Computed values

Task: estimate the r²SCAN result for tetragonal Gd2AsO2 (space group I4/mmm, No. 139).
Answer: E_f -2.86 eV per atom

Task: estimate the RPA@r2SCAN result for rhombohedral ScZn2BiO6 (space group R3, No. 146).
Answer: E_f -1.96 eV per atom